Simulation summary

r2SCAN+U run on cubic Cu3Co3Te2O12 [I213] finished: calculated density = 6.14 g cm⁻³, energy relative to the most stable decomposition products = 4 meV per atom
r²SCAN run on AgMg2AlS4 [I-42m], (102) surface finished: surface formation energy = 0.7 J m⁻²